amorphous InGaZnO4 with a low mass density of 5.53 g cm⁻³, Zn atom (neighbours O at 1.93, 1.95 and 1.98 Å; H at 1.70 Å; nearest metal Ga at 3.07 Å; 1.7 Å from the defect) at an O vacancy holding two H (charge 0; as two H on metals; the missing O was bonded to 2 In and 1 Zn; nearest metals In at 2.0 Å, Zn at 2.1 Å, In at 2.1 Å, Zn at 3.6 Å and Zn at 3.6 Å) / r²SCAN ΔSCF (remark: not checked against measurements; a learned potential made the glass) / XPS chemical shift ΔE_b of the Zn 2p level relative to its mean in the defect-free film 0.06 eV